Simulation summary

We ran RPBE on a (0001)-oriented Hf3Zr3Os4Hg3 surface [R3m] and found that its H adsorption energy (RPBE) is -0.65 eV.
We ran r²SCAN+rVV10 on Na3LiSi3B9 [R-3m] and found that its atomic volume is 12.6 A^3/atom.